Within HSE12, Pt5In (P-62m) is found to have a near-Fermi-level density of states (DOS, window half-width ≈ 0.4 eV) of 0.660 states/eV per atom.

Within r2SCAN+D4, the point defect C_P (site 1 of 2) in La₄SbP₂Se (No. 10) (site fraction 1/8) is found to have a near-Fermi-level density of states (DOS, window half-width ≈ 0.4 eV) of 0.273 states/eV per atom.

Within r2SCAN meta-GGA, the point defect V_Zn (q = 0) in SrAg₂Zn (No. 160) (32 atoms per supercell) is found to have a near-Fermi-level density of states (DOS, window half-width ≈ 0.4 eV) of 0.429 states/eV per atom.

The point defect V_Pt (q = 0) (5-fold site) in Sr₂RuPt₃Ge₄ (No. 115) (30 atoms per supercell) was studied in r2SCAN meta-GGA, where its near-Fermi-level density of states (DOS, window half-width ≈ 0.4 eV) equals 0.388 states/eV per atom.

Within vdW-DF3-opt1, Au substituting for Hf in HfWSi (Pnma) (1 in 8) is found to have a near-Fermi-level density of states (DOS, window half-width ≈ 0.4 eV) of 0.371 states/eV per atom.

The point defect V_Ag (q = 0) (site 2 of 2) in CrAu₁₂Ag₃ (No. 123) (32 atoms per supercell) was studied in BEEF-vdW, where its near-Fermi-level density of states (DOS, window half-width ≈ 0.4 eV) equals 0.351 states/eV per atom, its spin polarization near the Fermi level equals 7.94 %, its cell spin magnetic moment equals 8.771 Bohr magnetons and its maximum local spin moment equals 3.773 Bohr magnetons.

Within DFT (PBEsol), the point defect Zr_Hf (q = 0) in HfZr₂MoN₄ (No. 156) (32 atoms per supercell) is found to have a near-Fermi-level density of states (DOS, window half-width ≈ 0.4 eV) of 0.511 states/eV per atom.

Within r2SCAN meta-GGA, Fe₃CoSi₄ (No. 146) is found to have a near-Fermi-level density of states (DOS, window half-width ≈ 0.4 eV) of 0.423 states/eV per atom, a spin polarization near the Fermi level of -49.09 % and a maximum local spin moment of 1.147 Bohr magnetons.

Within HSE12s, the point defect Au_Sn (q = 0) (site 3 of 3) in Ni₂Au₃CuSn₆ (No. 164) (36 atoms per supercell) is found to have a near-Fermi-level density of states (DOS, window half-width ≈ 0.4 eV) of 0.316 states/eV per atom.

Within DFT (PBEsol), the point defect Ge_V (q = 0) in Ti₂VGe₂ (No. 127) (30 atoms per supercell) is found to have a near-Fermi-level density of states (DOS, window half-width ≈ 0.4 eV) of 0.611 states/eV per atom.

The point defect In_Pt in Pt₂Al₃ (No. 164) (doped with 3.57% indium) was studied in r2SCAN+SOC, where its near-Fermi-level density of states (DOS, window half-width ≈ 0.4 eV) equals 0.158 states/eV per atom.

MoNi7 (P-6m2) was studied in vdW-DF3-opt2, where its near-Fermi-level density of states (DOS, window half-width ≈ 0.4 eV) equals 1.433 states/eV per atom.

A two-dimensional (2D) nanosheet of CuZnBi was studied in MS-PBEl (remark: doubtful), where its near-Fermi-level density of states (DOS, window half-width ≈ 0.4 eV) equals 0.259 states/eV per atom.

Within HSE06 hybrid DFT, Ti₃Ni (No. 44) is found to have a near-Fermi-level density of states (DOS, window half-width ≈ 0.4 eV) of 0.730 states/eV per atom.

The point defect V_Te (q = 0) (next to 1 Cu and 2 Pt) in PtCuTe₄ (No. 10) (48 atoms per supercell) was studied in HSE06 hybrid DFT, where its near-Fermi-level density of states (DOS, window half-width ≈ 0.4 eV) equals 0.388 states/eV per atom.

YRh₄CuGa₂ (No. 123) was studied in HISS, where its near-Fermi-level density of states (DOS, window half-width ≈ 0.4 eV) equals 0.290 states/eV per atom.

Pt2Cu5Zn (Pbam) was studied in r2SCAN+SOC, where its near-Fermi-level density of states (DOS, window half-width ≈ 0.4 eV) equals 0.250 states/eV per atom.

Within optB86b-vdW, a neutral Al-on-Nb antisite in NbMnFeAl (F-43m) (32-atom cell) is found to have a near-Fermi-level density of states (DOS, window half-width ≈ 0.4 eV) of 0.945 states/eV per atom, a spin polarization near the Fermi level of -54.63 %, a cell spin magnetic moment of 9.88 Bohr magnetons and a maximum local spin moment of 1.476 Bohr magnetons.

Within HSE12, the point defect V_Mn (q = 0) in MnFeCo₂ (No. 119) (32 atoms per supercell) (remark: doubtful: the run may have ended in a false, metastable or unconverged electronic or spin state) is found to have a near-Fermi-level density of states (DOS, window half-width ≈ 0.4 eV) of 0.184 states/eV per atom, a spin polarization near the Fermi level of -7.35 % and a cell spin magnetic moment of 72.57 Bohr magnetons.

The point defect S_P (next to 3 B) in InBP₂ (No. 160) (doped with 6.25% sulfur) was studied in rev-vdW-DF2 (remark: doubtful: the cells may differ in a second way, such as a distortion that only some of them made, so their differences needn't come from the stated change), where its near-Fermi-level density of states (DOS, window half-width ≈ 0.4 eV) equals 0.164 states/eV per atom.

Within DFT-LDA, the point defect Fe_Pd in CsCl-type PdAl (site fraction 1/16) is found to have a near-Fermi-level density of states (DOS, window half-width ≈ 0.4 eV) of 0.378 states/eV per atom, a cell spin magnetic moment of 0.002 Bohr magnetons and a maximum local spin moment of 0.001 Bohr magnetons.

Mn₂Fe₃Pt₂Ni₃ (No. 99) was studied in OFR2 (remark: not the ground state), where its near-Fermi-level density of states (DOS, window half-width ≈ 0.4 eV) equals 0.881 states/eV per atom, its spin polarization near the Fermi level equals -52.74 % and its maximum local spin moment equals 3.785 Bohr magnetons.

Within r2SCAN+rVV10, MoVPt₂Se₈ (No. 3) (remark: doubtful) is found to have a near-Fermi-level density of states (DOS, window half-width ≈ 0.4 eV) of 0.306 states/eV per atom, a spin polarization near the Fermi level of -27.46 % and a maximum local spin moment of 1.574 Bohr magnetons.

Within HSE06 hybrid DFT, Mg₂Rh₂Si (No. 127) is found to have a near-Fermi-level density of states (DOS, window half-width ≈ 0.4 eV) of 0.316 states/eV per atom.

Hf₅Zr₂C₃N₄ (No. 8) was studied in r2SCAN meta-GGA, where its near-Fermi-level density of states (DOS, window half-width ≈ 0.4 eV) equals 0.231 states/eV per atom.

The point defect Hᵢ (q = 0) in Nb₄Ru (No. 2) (35 atoms per supercell) was studied in HISS, where its near-Fermi-level density of states (DOS, window half-width ≈ 0.4 eV) equals 0.532 states/eV per atom.

Within DFT (PBEsol), Cs₂PbPdCl₆ (No. 225) is found to have a near-Fermi-level density of states (DOS, window half-width ≈ 0.4 eV) of 0.343 states/eV per atom.

Within DFT (PBEsol), the point defect Ir_Pt in MgLaPt (No. 129) (site fraction 1/8) is found to have a near-Fermi-level density of states (DOS, window half-width ≈ 0.4 eV) of 0.655 states/eV per atom.

Within DFT (PBEsol), Al₄N₂AsP (No. 9) is found to have a near-Fermi-level density of states (DOS, window half-width ≈ 0.4 eV) of 0.098 states/eV per atom and an enthalpy of mixing ΔH_mix from the Pmn21 end members Al₂NP and Al₂NAs of 4.623 meV per atom.

Within rVV10, the point defect Pd_Pt in NbMo₅Pt₂ (No. 115) (site fraction 1/8) is found to have a near-Fermi-level density of states (DOS, window half-width ≈ 0.4 eV) of 1.064 states/eV per atom.

Pt2In3 (P-3m1) was studied in optB88-vdW, where its near-Fermi-level density of states (DOS, window half-width ≈ 0.4 eV) equals 0.267 states/eV per atom.

Within SCAN+rVV10, Ag₂BiF₈ (No. 12) is found to have a near-Fermi-level density of states (DOS, window half-width ≈ 0.4 eV) of 0.361 states/eV per atom.